Computed values

At the r²SCAN+SOC level, hexagonal RhAg3 (space group P63/mmc) shows a ΔE_f of 0.22 eV/atom.